DFT results

r²SCAN run on half-Heusler TiCoSb, at 600 K finished: κ_lat = 12 W/m·K, κ_lat without phonon-isotope scattering = 12 W/m·K, lattice thermal conductivity at a crystallite size of 100 nm = 8.0 W/m·K, thermal diffusivity of the lattice = 4.9 mm²/s, volumetric heat capacity at constant volume = 2.42 MJ/(m³ K), heat-capacity-weighted anharmonic phonon linewidth as a percentage of frequency = 0.86
r²SCAN run on BiInO3 in R3c, at 300 K finished: κ_lat = 4.1 W/m·K, κ_lat without phonon-isotope scattering = 4.1 W/m·K, lattice thermal conductivity at a crystallite size of 100 nm = 2.8 W/m·K, thermal diffusivity of the lattice = 1.7 mm²/s, volumetric heat capacity at constant volume = 2.39 MJ/(m³ K), heat-capacity-weighted anharmonic phonon linewidth as a percentage of frequency = 4.4
r2SCAN+rVV10 run on FrLiPo in P4/nmm, at 300 K finished: lattice thermal conductivity along the a axis = 1.0 W/m·K, LTC along the b-axis = 1.0 W/m·K, κ_ph ∥ c = 0.49 W/m·K
r²SCAN run on BaDy2CuO5 (barium dysprosium copper oxide) in Pnma, at 300 K finished: κ_lat = 4.2 W/m·K, κ_lat without phonon-isotope scattering = 4.3 W/m·K, lattice thermal conductivity at a crystallite size of 100 nm = 2.8 W/m·K, thermal diffusivity of the lattice = 1.7 mm²/s, volumetric heat capacity at constant volume = 2.56 MJ/(m³ K), heat-capacity-weighted anharmonic phonon linewidth as a percentage of frequency = 2.2